Simulation summary

Q: What does WC give for Mg2LaCdP3 (P63/mmc)?
A: The mean electron effective mass is 0.49 m_e.

Q: What does SevenNet-l3i5+D3(BJ) (machine-learned potential) give for AgSnI3 (P1) (remark: doubtful: the cell is unstable against strain in DFT)?
A: The shear modulus (Hill average) is 7.32 GPa, the Young's modulus (Hill average) is 19.56 GPa, the Poisson's ratio (Hill average) is 0.336, the longitudinal speed of sound in a polycrystal is 2.273 km/s, the transverse speed of sound in a polycrystal is 1.130 km/s and the elastic Debye temperature is 115.2 K.

Task: estimate the r2SCAN result for Ca3PBr3 (Pm-3m) (-1.5% uniaxial strain along [001]).
Answer: static dielectric constant 10.1

Q: What does r2SCAN give for Ba2IrPdO6 (Fm-3m) (fixed Ba2IrNiO6 cell)?
A: The mean distance to the nearest neighbour is 2.126 Å.